formula, space group, case, method, result
tetragonal Ba3Bi2O6, "I4/mmm, no. 139", with the lattice vectors of Ba3In2O6, MACE-MPA-0 (machine-learned potential), bulk elastic modulus 103 GPa
tetragonal LaBiAl2O6, "P4/nbm, no. 125", -, DFT (LDA), hole effective mass mh* harmonically averaged over directions 1.040 mₑ; energy relative to the ordered I-42m structure 3.810 meV/atom
YPtBi, F-43m, -4.5% biaxial strain in the (111) plane, DFT-PBE, calculated electronic band gap 0.00 eV
tetragonal ordered InP0.5As0.5, "I-42d, no. 122", -, PET-OMat-S (machine-learned potential), atomic volume 28.0 Å³/atom